First-principles data

* freestanding anatase (I41/amd) TiO2 (101) slab with 6 cation layers, 2×1 cell, bare, doped with 1 Ta for Ti and 1 N for O per 39 Å² cell, dopants in the outermost cation layer: r²SCAN on r²SCAN+rVV10 geometries (remark: the same calculation in r2SCAN+rVV10 missed its lab check) segregation energy from the film's middle (negative if favorable) -0.289 eV per Ta
* unsupported 6-cation-layer ZrO2 (-111) slab cleaved from the monoclinic P21/c phase, bare, doped with 1 Ta for Zr and 1 N for O per 44 Å² cell, dopants in the second cation layer: LDA on r²SCAN+rVV10 geometries (remark: the same calculation in r2SCAN+rVV10 missed its lab check) segregation energy from the film's middle (negative if favorable) -0.231 eV per Ta